{"formula": "monoclinic Sr₂GaSe₄ (strontium gallium selenide)", "sg": "P2₁/c", "xc": "PET-OMat-S (machine-learned potential)", "bulk elastic modulus [GPa]": 31}
{"formula": "trigonal CdMg₇S₅Se₃", "sg": "P3m1", "xc": "SevenNet-0 (machine-learned potential)", "bulk elastic modulus [GPa]": 50}
{"formula": "tetragonal MoCo₃Si₅ (molybdenum cobalt silicide)", "sg": "I4̄m2", "xc": "r²SCAN", "bulk elastic modulus [GPa]": 202}
{"formula": "tetragonal In-Al compound In₈Al", "sg": "I4/mmm", "xc": "GGA-PBEsol", "bulk elastic modulus [GPa]": 46}
{"formula": "tetragonal Mg-La compound MgLa₂", "sg": "I4/mmm", "xc": "GGA-PBEsol", "bulk elastic modulus [GPa]": 31}
{"formula": "Ti4CrMoPt2", "sg": "P4/mmm", "xc": "PET-OMat-S (machine-learned potential)", "bulk elastic modulus [GPa]": 173}
{"formula": "hexagonal As₃Ga₄Sb", "sg": "P6₃mc", "xc": "GFN1-xTB (tight binding)", "bulk elastic modulus [GPa]": 57}
{"formula": "orthorhombic Cu-Ru-Al compound Cu₅RuAl₆", "sg": "Cmmm", "xc": "r²SCAN", "bulk elastic modulus [GPa]": 150}
{"formula": "trigonal CsNaCd₂Sb₂ (cesium sodium cadmium antimonide)", "sg": "P3̄m1", "xc": "PET-MAD-S 1.6 (machine-learned potential)", "bulk elastic modulus [GPa]": 24}
{"formula": "tetragonal Gd-Co-In compound GdCoIn₅", "sg": "P4/mmm", "xc": "GGA-PBEsol", "bulk elastic modulus [GPa]": 77}
{"formula": "rhombohedral Sc-Pt-Ni-Ga compound Sc₄PtNi₂Ga", "sg": "R3̄m", "xc": "PET-OMat-S (machine-learned potential)", "bulk elastic modulus [GPa]": 106}
{"formula": "cubic ScPd₃B (scandium palladium boride)", "sg": "Pm3̄m", "xc": "r²SCAN", "bulk elastic modulus [GPa]": 167}